* zinc blende AlN with Mg on 12.5% of the cation sites and Zr on 12.5% of the cation sites, stress-free, one quasi-random Al36Mg6Zr6N48 cell: GGA-PBEsol (remark: not checked against measurements) energy relative to the wurtzite phase 109.5 meV per formula unit
* amorphous In-Ga-Zn-O (In:Ga:Zn = 3:2:1), In atom (with a share of the trapped electrons; neighbours O at 2.16, 2.17, 2.21, 2.22 and 2.28 Å; nearest metal In at 2.92 Å; 4.47 Å from the defect) at interstitial H (charge -1; as a hydroxyl; nearest metals Ga at 2.3 Å, Ga at 2.5 Å, In at 2.6 Å, In at 3.1 Å and In at 3.2 Å): r2SCAN ΔSCF (remark: not checked against measurements; a learned potential made the glass; metals trap two of the electrons, and in HSE06 such forms are almost never as stable as charge +1; includes a lasting rearrangement of the glass; without the cell's charged background, about 0.2 eV higher per unit of positive charge) core-electron binding energy shift ΔCEBE of In 3d from the In mean in the defect-free film -0.35 eV
* single Co adatom on the Al(111) surface whose outermost layer is one-quarter Zn: r2SCAN+rVV10 (remark: a lower site may have been missed; functionals disagree on its spin; the added element's arrangement is assumed) distance to the closest Al atom at the transition state for the easiest surface hop 2.35 Å, elevation above the unadsorbed surface's outermost atom at the activated state of the easiest hop 1.67 Å, magnitude of the adatom's Hirshfeld magnetic moment (spin only) at the easiest hop's transition state 1.82 Bohr magnetons
* α-cristobalite SiO<sub>2</sub>(101) surface with 4.9 single silanol groups/nm², reaction Y-O-H* + SiMe3(NMe2) → Y-O-SiMe3* + HNMe2 (next cycle's ligand exchange; following O-H* + YCp3 → O-Y(C5H5)2* + CpH and then O-Y(C5H5)2* + H2O → O-Y(C5H5)(OH)* + CpH and then O-Y(C5H5)(OH)* + H2O → O-Y(OH)2* + CpH; the grafted Y is bonded to three O and one OH of the surface), 1.63 nm² cell: r2SCAN+rVV10 (remark: a surface group had already gained or lost an atom, unlike in the equation; the reference surface relaxed to a lower form; the starting fragment isn't quite the equation's) shift in the cell's dipole toward the vacuum after the step and purge of any gaseous product, referenced to the pre-step surface 0.08 e Å
* wurtzite aluminium nitride, B<sub>Al</sub>–S<sub>N</sub> complex, charge -1, Cs symmetry: PBEsol at r2SCAN's lattice ⟨d(B–N)⟩ (defect B, 3 neighbors, 72-site cell, 1 k-point) 1.661 Å
* amorphous Ga2O3, O atom (bonded to 3 Ga; 3.13 Å from the defect) at an O vacancy holding one H (charge -1; as H on metal; the missing O was bonded to 3 Ga; nearest metals Ga at 1.4 Å, Ga at 1.5 Å, Ga at 2.6 Å, Ga at 2.8 Å and Ga at 3.4 Å): HSE06 on r2SCAN geometries (remark: such values missed their lab check; a learned potential made the glass; the structure isn't a minimum in HSE06; metals trap two of the electrons) electric quadrupole coupling constant C_Q of the O-17 nucleus 5.30 MHz
* rock-salt lead monoselenide, Zn<sub>Pb</sub> center: DD-RSH-CAM (remark: this method missed its lab check) only stable charge state 0.00 e
* amorphous In-Ga-O with In:Ga = 2:1, O atom (bonded to 2 In and 2 Ga; 3.57 Å from the defect) at an O vacancy holding one H (charge +1; as H on metal; the missing O was bonded to 2 In and 2 Ga; nearest metals Ga at 2.0 Å, In at 2.0 Å, In at 2.2 Å, Ga at 2.5 Å and Ga at 3.7 Å): r²SCAN (remark: such values missed their lab check; a learned potential made the glass; the sign means little, as η is near 1) electric quadrupole coupling constant C_Q of the O-17 nucleus 3.86 MHz, electric field gradient asymmetry parameter 0.92
* zinc-blende gallium(III) antimonide, Rh<sub>Ga</sub> center: G0W0@r2SCAN + r2SCAN+rVV10 relaxation energies (remark: an unsure finite-size correction; spin-orbit coupling matters here, and is left out; less sure for a partly filled d or f shell; a lower state may be missing; not converged with the cell's size; not checked against measurements) (0/-) CTL above the VBM 0.61 eV
* wurtzite gallium mononitride in P6<sub>3</sub>mc, Ni<sub>Ga</sub> center, charge -1, 2 unpaired electrons: r²SCAN nearest-neighbor Ni–N distance 2.00 Å, Ni–N stretching force constant for the nearest N atom 4.8 eV/Å², nickel–nitrogen separation for the 2nd to 3rd closest neighbouring nitrogen atoms 2.01 Å, bond-stretching force constant between nickel and each of its 2nd to 3rd closest nitrogen atoms 6.2 eV/Å², d(Ni–N) for the 4th nearest N atom 2.02 Å, spring constant along the line from nickel to the 4th closest nitrogen atom 5.6 eV/Å²
* gas-phase proton-transfer reaction WOCl<sub>2</sub>I<sub>2</sub> + HI → WOClI<sub>3</sub> + HCl: ωB97X-D3(BJ) entropy of reaction at 298 K and 1 bar 3.1 J/(mol K), zero-point energy correction to the reaction enthalpy 1.7 kJ mol⁻¹
* C on O's site with added H near the interface of amorphous SiO2 on amorphous InGaZnO4, 6.4 Å into the amorphous InGaZnO4 from interface 2: r²SCAN (remark: one site in one model; its depth differs with its charge; this method missed its lab check) O–H separation at charge state +7 0.999 Å, harmonic O–H stretching wavenumber in charge state +7 3048 cm-1, anharmonic O-H stretch wavenumber, charge state +7 2677 cm-1, harmonic O-D stretch wavenumber at charge state +7 2219 cm-1, anharmonic fundamental O–²H stretch wavenumber, charge state +7 2026 cm-1
* vapor-phase abstraction reaction of RhH(CO)<sub>4</sub> with chlorine atoms producing Rh(CO)<sub>4</sub> and HCl: transition-state theory with Eckart tunneling on PW6B95-D3(BJ)//ωB97X-D3(BJ) (remark: not checked against measurements; in ωB97M-V at 300 °C it's limited by collisions, so only an upper bound; overstated, as the saddle lies below the reactants) log10(k<sub>∞</sub>/cm³ molecule⁻¹ s⁻¹) at 100 °C -9.4, log10(k<sub>∞</sub>/cm³ molecule⁻¹ s⁻¹) at 200 °C -9.3, log10(k<sub>∞</sub>/cm³ molecule⁻¹ s⁻¹) at 300 °C -9.3, log10(k<sub>∞</sub>/cm³ molecule⁻¹ s⁻¹) at 400 °C -9.3
* chlorine-modified monoclinic HfO<sub>2</sub>(-111) (formerly bare, O substituted by 2 Cl, 0.8 per nm²), recoil ejection of HfCl2 from the surface, kick along the outward normal to the group HfCl2 as a whole with ligands that it shared with its neighbours, which has 5 Hf-O and 3 Cl-Hf bonds to the surface and whose Hf lies 1.77 Å below the highest atom, 1.31 nm² cell at 0 K: r2SCAN molecular dynamics (remark: not checked against measurements; may be off, as the trajectory didn't conserve energy well) estimated residual outward kinetic energy of HfCl<sub>2</sub>O after escape, for a recoil energy of 17.1 eV 0.05 eV
* N vacancy near the interface of SiO2 on Si3N4 (model 2), 2.2 Å into the amorphous Si3N4 from interface 2, at a site bonded to 3 Si: HSE06 (remark: one site in one model; this method missed its lab check; includes rebonding) mass-weighted displacement ΔQ between charge states +1 and -1 14.9 amu^½ Å
* a shorted capacitor of wurtzite AlN (0001) between Pt(111) electrodes, 8 cation planes thick, fcc Pt strained to fit the film, abrupt single-domain model, with 1/3 H added for each outermost cation at its top interface: TASK on r2SCAN+rVV10 geometries (remark: not checked against measurements; an electrode reconstructed) ferroelectric modulation of the two-interface mean electron barrier (P↑ minus P↓) 0.03 eV